Computed values

Formula & Space group & System & Functional & Remark & Result \\
\hline
aqueous conversion of [Ti(C4H5O6)(OH)2(H2O)2]⁺ (distorted octahedral, singlet, ligand bound by 1 alcohol O and 1 alcohol OH, protonated at carboxyl O ×2 and coordinated alcohol O) to [Ti(C4H5O6)(OH)2(H2O)3]⁺ (octahedral, singlet, ligand bound by 1 carboxyl O, protonated at alcohol O ×2 and carboxyl O) & - & balanced by liquid water; ligand, in any protonation state: L-tartrate & LC-ωPBE-D3(BJ)/SMD//B3LYP-D4 with no outer waters & not checked against measurements & ΔG° at 25 °C 14.8 kJ/mol \\
amorphous In-Ga-Zn-O (In:Ga:Zn = 2:3:1) & - & O atom (neighbours Ga at 1.87 Å (which has 6 O), In at 2.08 Å (6 O), In at 2.12 Å (5 O); 3.84 Å from the defect) at an O vacancy (charge +2; the missing O was bonded to 2 In and 2 Zn; nearest metals In at 1.8 Å, Zn at 2.0 Å, Zn at 2.3 Å, In at 3.0 Å and Ga at 3.3 Å), broadening = 1 eV, energy calibrated to expt. ZnO peak & LAK with a full core hole on r2SCAN geometries & not checked against measurements; a learned potential made the glass & maximum cross-section σ_max of the 1st of 3 O K-edge absorption peaks 0.83 Mb; O K-edge XAS intensity at the top of peak 2 of 3 (as a cross section) 0.94 Mb; maximum cross-section of the 3rd of 3 peaks in the O K-edge absorption spectrum 0.39 Mb \\
gallium zinc oxide (amorphous, 5 Ga per 1 Zn) & - & O atom (bonded to 2 Ga and 1 Zn; 3.76 Å from the defect) at interstitial H (charge +1; as a hydroxyl; nearest metals Ga at 2.5 Å, Ga at 2.5 Å, Ga at 2.8 Å, Zn at 3.1 Å and Zn at 3.3 Å) & r²SCAN & not checked against measurements; a learned potential made the glass; without the cell's charged background, about 0.2 eV higher per unit of positive charge; with the core hole its sign may differ & initial-state contribution to the O 1s binding energy shift from the average over O atoms in the defect-free film -0.06 eV; O 1s binding energy shift in the initial-state approximation, relative to the same atom without the defect 0.04 eV \\
the reaction Cu(hfac)2* + H* → Cu(hfac)* + Hhfac* on Al/Cu-terminated θ-CuAl2(101) & - & Hhfac: hexafluoroacetylacetone (enol), hfac: hexafluoroacetylacetonate & harmonic transition-state theory on rev-vdW-DF2 & this method missed its lab check on barriers; the barrier may be far too high, as the path may not begin at the reactant's lowest pose; only an estimate, as no saddle converged & log10 of the reverse rate constant in s⁻¹ at 300 °C, per site at unit coverages -3.8 \\
adsorbate-free Rh(111) & - & band of the symmetric Co-C stretch of CH bonded to two C and Co (one mode per cell) at the reacting site after the step CoCp(CO)2 → Co(C5H5)(CO)* + CO*, 1.0 nm² surface cell & rev-vdW-DF2 & such values missed their lab check in r2SCAN+rVV10; the product may have lower forms & harmonic frequency 395 cm⁻¹ \\
hydroxylated α-Al2O3(1-102), with 4.1 terminal OH and 4.1 bridging OH per nm², after replacing 5.8 OH per nm² by Br & - & 1.22 nm² supercell & r2SCAN+rVV10 & a rebuilt layer, which a real surface needn't reach; the starting surface has a lower form & shift of the vacuum level from the unmodified surface, relative to the potential deep in the slab 2.19 eV \\
gaseous TiH2Cl & - & name: chlorodihydridotitanium & binary-encounter-Bethe (BEB) theory on Hartree-Fock orbitals with an ωB97M-V threshold & not checked against measurements & ionization rate constant Kiz for Maxwellian electrons at Te = 2 eV 2.1e-16 m³/s; ionization rate constant Kiz for Maxwellian electrons at Te = 3 eV 1.8e-15 m³/s; ionization rate constant Kiz for Maxwellian electrons at Te = 5 eV 1.2e-14 m³/s; ionization rate constant Kiz for Maxwellian electrons at Te = 10 eV 5.8e-14 m³/s \\
amorphous In-Ga-Zn-O (In:Ga:Zn = 1:1:2) & - & O atom (bonded to 1 In, 1 Ga and 2 Zn at 1.89 to 2.23 Å), quenched structure 8, no defects & HSE06 on r2SCAN geometries & such values missed their lab check; a learned potential made the glass & ¹⁷O quadrupole coupling constant (C_Q) -1.75 MHz \\
ruthenium(0001) carrying a quarter monolayer of oxygen in hcp hollows, (2×2) & - & band of the Ru-C stretch of CH bonded to two C and Ru (mixed with the skeletal bend at CH bonded to two C and Ru; one mode per cell) at the reacting site after the step RuCp2 → Ru(C5H5)* + C5H5*, 1.0 nm² surface cell & rev-vdW-DF2 & not checked against measurements; another conformer than in r2SCAN+rVV10; the product may have lower forms & IR intensity per cell with the field normal to the surface 0.0 km/mol \\
one adsorbed Cl atom on the bare (100) surface of TaC & - & - & transition-state theory on rev-vdW-DF2 with r2SCAN+rVV10's prefactor & the same calculation in r2SCAN+rVV10 missed its lab check on barriers & surface-diffusion hop rate per path, lowest-barrier direction, 25 °C 36000 s⁻¹; surface-diffusion hop rate per path, lowest-barrier direction, 100 °C 1.4e+06 s⁻¹; surface-diffusion hop rate per path, lowest-barrier direction, 250 °C 8.9e+07 s⁻¹; surface-diffusion hop rate per path, lowest-barrier direction, 400 °C 8.9e+08 s⁻¹ \\
diamond cubic silicon & No. 227 & S(Si)–Sn(Si) pair, charge +1, spin 1/2, about C3v symmetry, nucleus: Si with 3 Si at 2.34 to 2.35 Å and 1 S at 2.41 Å, with the most spin, mean of 3 alike & PBEsol on HSE06 geometries & probably depends on the cell's size & integrated spin magnetization in the atom's Voronoi volume 0.097 electrons \\
hexagonal lanthanum oxide & No. 164 & Si(La)–O(i) pair, charge +2, spin 1/2, about Cs symmetry, nucleus: O with 1 O at 1.32 Å and 2 La at 2.59 Å, part of the defect and with the most spin & DD-PBE0 on HSE06 geometries & - & isotropic hyperfine parameter a for ¹⁷O -43.4 MHz; A_dip(¹⁷O) (A∥ = A_iso + 2A_dip) -97.5 MHz; CQ(¹⁷O) 16.4 MHz; integrated spin magnetization in the atom's Voronoi volume 0.552 electrons \\